Calculations on Ag3Sb in Pmmn (under +2% of biaxial strain in the (010) plane) with DFT-PBEsol yield an electronic DOS in a window of about ±0.4 eV centered on the Fermi energy of 0.252 states/eV per atom.
With DFT (LDA), we obtain for a neutral Co-on-Ni antisite in Fe3Co2Ni in P4/mmm (24-atom cell) an electronic DOS in a window of about ±0.4 eV centered on the Fermi energy of 1.166 states/eV per atom, a spin polarization near the Fermi level of -55.84 %, a net spin magnetisation per cell of 47.89 μB and a max. atomic spin moment ms of 2.561 μB.
With vdW-DF-C09, we obtain for a neutral Si vacancy in strontium disilicide in R-3m (36 atoms/cell) an electronic DOS in a window of about ±0.4 eV centered on the Fermi energy of 0.308 states/eV per atom.
With DFT-PBEsol, we obtain for a neutral Mo-on-Nb antisite in NbMo2 in P-3m1 (27-atom cell) an electronic DOS in a window of about ±0.4 eV centered on the Fermi energy of 0.561 states/eV per atom.
Calculations on Ba substituting for Cs in CsAgF3 in I4/mcm (1/6 substitution) with r²SCAN+SOC yield an electronic DOS in a window of about ±0.4 eV centered on the Fermi energy of 0.291 states/eV per atom.
With DFT-PBEsol, we obtain for a neutral Al-on-Ti antisite (site 2 of 3) in Ti3Co4Al5 in Pm (24-atom cell) an electronic DOS in a window of about ±0.4 eV centered on the Fermi energy of 0.683 states/eV per atom.
With DFT-PBEsol, we obtain for Ti3Mo3Al11Ga in Cm (middle pair) (remark: doubtful: the cells may differ in a second way, such as a distortion that only some of them made, so their differences needn't come from the stated change) an electronic DOS in a window of about ±0.4 eV centered on the Fermi energy of 0.604 states/eV per atom.
With DFT-r2SCAN, we obtain for Ni2CdPb in P-6m2 an electronic DOS in a window of about ±0.4 eV centered on the Fermi energy of 0.536 states/eV per atom.